formula & space group & functional & result \\
\hline
YCoRu & Imma & DFT (r2SCAN) & average net Bader charge per Y atom 1.55 e; average net Bader charge per Co atom -0.47 e; average net Bader charge per Ru atom -1.08 e \\
monoclinic Ba₄AcIr₃O₁₂ & C2/m, monoclinic & hybrid DFT (HSE06) & calculated smallest direct gap 1.40 eV \\